formula  space group  case  functional  remark  result
Pb2SnS3 (010)  Pmmn, no. 59  12.4 Å thin film  BLYP  doubtful: it includes the strain energy of another functional's geometry  E_surf 0.09 J m⁻²
PtPdNi2  R-3m  (11-20) surface, 5.3 Å film  DFT-r2SCAN  -  total magnetic moment per atom 0.57 μB per atom
AgInTeS  I2_12_12_1, no. 24  -  DFT-PBEsol  doubtful: the gap is so narrow that the bands may be inverted  harmonic average of the effective mass of holes over crystal directions 0.118 m_0
RuRhAl12  Amm2, no. 38  B_i^{0} center, 28-atom supercell, referenced to the pure elements  DFT-r2SCAN  -  defect formation enthalpy ΔH_f 1.27 eV
tantalum digermanide (TaGe2)  P6_222, no. 180  (0001) facet, 11.2 Å thin film  DFT-r2SCAN  -  E_surf 1.87 J m⁻²
ordered Mg0.25Cd0.25Hg0.5Te  R3m, no. 160  -  rMS-RPBEl  doubtful: it includes the strain energy of another functional's geometry  formation energy from the elements -0.45 eV atom⁻¹
TiAu2  I4/mmm  Sn substituting for Ti, 20% Sn  WC  -  D(E) averaged from about 0.4 eV below to about 0.4 eV above E_F 0.764 states/eV per atom; net spin magnetisation per cell 0.000 μ_B; maximum site-projected spin moment 0.000 μ_B
ordered InTe0.4Se0.4S0.2 (11-20)  R3m, no. 160  6.2 Å thin film  DFT-PBEsol  -  average distance from each atom to its closest neighbor 2.775 Å; slab thickness between the outermost nuclei 4.563 Å; minimum interatomic distance 2.590 Å